DFT results

Formula, Symmetry, Case, Functional, Remark, Result
Co7NiSiGe3, "Pm, #6", "Ga-for-Ge substitution (site 3 of 3), 1 out of 6", GGA-PBEsol, -, density of states within about 0.4 eV of the Fermi level 1.035 states/eV per atom; spin polarisation near the Fermi level -15.89 %; net spin moment of the cell 5.471 μB; largest spin moment on one atom 0.571 μB
Ti3AlC, "R-3m, #166", "Pb-for-Ti substitution, 1 out of 21", LDA, -, density of states within about 0.4 eV of the Fermi level 0.764 states/eV per atom
YGaAl2, P4/mmm, -, vdW-DF2, -, density of states within about 0.4 eV of the Fermi level 0.348 states/eV per atom
B2 YIn, "Pm-3m, #221", -, HSEsol, -, density of states within about 0.4 eV of the Fermi level 0.446 states/eV per atom
CuIn, P63/mmc, -, N12, doubtful, density of states within about 0.4 eV of the Fermi level 0.383 states/eV per atom
Y2Fe3RuAs2P2, "C2, #5", -, GGA-PBEsol, -, density of states within about 0.4 eV of the Fermi level 0.543 states/eV per atom; energy of mixing from YRu2AsP and YFe2AsP in the I4mm structure 17.30 meV/atom
V3B2, "P4/mbm, #127", "Au-for-vanadium substitution (12-fold site), 1 out of 18", LDA (VWN), -, density of states within about 0.4 eV of the Fermi level 0.451 states/eV per atom
Ba5In2Sn, "Fmmm, #69", "Zn-for-Sn substitution, 1 out of 4", BEEF-vdW, -, density of states within about 0.4 eV of the Fermi level 1.168 states/eV per atom
La6In2O, "Fm-3m, #225", "neutral In vacancy, 36-atom supercell", MS1, -, density of states within about 0.4 eV of the Fermi level 1.063 states/eV per atom
Ca2Pd3Au, "R-3m, #166", -, r²SCAN+rVV10+SOC, -, density of states within about 0.4 eV of the Fermi level 0.416 states/eV per atom
Ti4CuNi, "P4/mmm, #123", -, BEEF-vdW, -, density of states within about 0.4 eV of the Fermi level 0.813 states/eV per atom
YCr2O6, "P-31m, #162", "Mn-for-Cr substitution, 1 out of 6", vdW-DF, -, density of states within about 0.4 eV of the Fermi level 0.426 states/eV per atom; spin polarisation near the Fermi level 99.85 %; net spin moment of the cell 10 μB; largest spin moment on one atom 2.541 μB
Ca2Ta2Ni11Pd, I4/mmm, -, GGA-PBEsol, -, density of states within about 0.4 eV of the Fermi level 0.864 states/eV per atom; energy of mixing from CaTaPd6 and CaTaNi6 in the P4/mmm structure 37.38 meV/atom
NbIr2Rh, "P4/mmm, #123", "neutral Ir on the Nb site, 32-atom supercell", r²SCAN, -, density of states within about 0.4 eV of the Fermi level 0.620 states/eV per atom
RhNi2Zn3, P4/mmm, "Au substituting for Ni, 1 in 8", r²SCAN, -, density of states within about 0.4 eV of the Fermi level 0.363 states/eV per atom
Pt3Ag2Cu2, "P-1, #2", -, HSEsol, -, density of states within about 0.4 eV of the Fermi level 0.401 states/eV per atom
Rh3NiZn4, "P4/mmm, #123", "Ga-for-Zn substitution (14-fold site), 6.25% Ga doping", HSE, -, density of states within about 0.4 eV of the Fermi level 0.313 states/eV per atom
Mg2Rh3Ge2, "R-3m, #166", "neutral Mg on the Ge site, 28-atom supercell", GGA-PBEsol, -, density of states within about 0.4 eV of the Fermi level 0.430 states/eV per atom
Ti4Ta4C7N, "Fdd2, #43", well-separated dopants, r²SCAN, -, density of states within about 0.4 eV of the Fermi level 0.283 states/eV per atom
Y8Sn5Bi, "I-4, #82", "neutral Bi on the Y site (site 1 of 2), 28-atom supercell", LDA, -, density of states within about 0.4 eV of the Fermi level 0.541 states/eV per atom
AgZn2MnS4, "I-42m, #121", "Ga-for-Zn substitution, 1 out of 8", HSE12, -, density of states within about 0.4 eV of the Fermi level 0.187 states/eV per atom; spin polarisation near the Fermi level 95.29 %; net spin moment of the cell 17 μB; largest spin moment on one atom 4.378 μB
Pt4Pd3, "Immm, #71", "neutral Pd vacancy (next to 2 Pd and 10 Pt), 35-atom supercell", r²SCAN, -, density of states within about 0.4 eV of the Fermi level 1.512 states/eV per atom
Nb2Pt, P4/nmm, -, r²SCAN, -, density of states within about 0.4 eV of the Fermi level 0.802 states/eV per atom; shear modulus (Hill average) 62.27 GPa; Young's modulus (Hill average) 169.8 GPa; elastic constant C11 275.6 GPa; elastic constant C12 184.0 GPa; elastic constant C13 154.0 GPa
Pd7Sn, "Fm-3m, #225", -, OFR2, -, density of states within about 0.4 eV of the Fermi level 1.106 states/eV per atom